Simulation summary

Crystal & Case & Method & Remark & Result \\
\hline
Ga–Sb bond oxidation in Ga(OH)$_2$(H$_2$O)-SbH$_2$ (GaSb cluster model) by aqueous Br$_2$ & microsolvated by 3 additional waters, etchant at 1 mol L⁻¹, alternative to the lowest-energy path found, oxidation in a single step & ωB97M-V/C-PCM//B3LYP-D4 & this method missed its lab check; the metal has fewer neighbors than in many solids, so may react far more easily than its film; the metal may hold too few waters; ωB97M-V's barriers on metals are below measured ones & activation free energy at 25 °C (largest rise from the reactants or any earlier minimum) 29.5 kJ mol⁻¹ \\
hydrolytic cleavage of the gallium–nitrogen bond of the GaN model compound Ga(OH)$_2$(H$_2$O)-NH$_2$ by H$_3$O⁺ in aqueous acid & with 3 extra water molecules treated explicitly, 1 mol L⁻¹ etchant, via hydrolysis & ωB97M-V/C-PCM//B3LYP-D4 & this method missed its lab check; the metal has fewer neighbors than in many solids, so may react far more easily than its film; the metal may hold too few waters; ωB97M-V's barriers on metals are below measured ones & activation free energy at 25 °C (largest rise from the reactants or any earlier minimum) 49.3 kJ mol⁻¹; base-10 logarithm of the per-bond Eyring rate in s⁻¹ at 25 °C and an etchant concentration of 1 mol L⁻¹ 4.2 \\
the aqueous cleavage of the Ge-H bond of GeH2(GeH3)-H (a cluster model of germanium) by F⁻ with NH4⁺ & 3 further explicit waters, etchant at 1 mol/L, its parts already together, direct path with no adduct & LC-ωPBE-D3(BJ)/SMD//B3LYP-D4 & this method missed its lab check; ωB97M-V's barriers for Ge and SiGe are far above those from measured etch rates & activation free energy at 25 °C (largest rise from the reactants or any earlier minimum) 153.0 kJ mol⁻¹; common logarithm of the transition-state theory (TST) rate per bond per second with 1 molar pre-associated etchant at 25 °C -14.0 \\
wet-chemical oxidation of the Ge-Ge bond in the germanium model cluster Ge(OH)$_3$-GeH$_3$ by aqueous H$_2$O$_2$ containing HF & +3 explicit H2O, [preassociated etchant] = 1 M, stepwise oxidation & ωB97M-V/SMD//B3LYP-D4 & this method missed its lab check; B3LYP-D4 and ωB97M-V disagree, so the saddle may be misplaced; ωB97M-V's barriers for Ge and SiGe are far above those from measured etch rates & activation free energy at 25 °C (largest rise from the reactants or any earlier minimum) 125.8 kJ mol⁻¹; common logarithm of the transition-state theory (TST) rate per bond per second with 1 molar pre-associated etchant at 25 °C -9.2 \\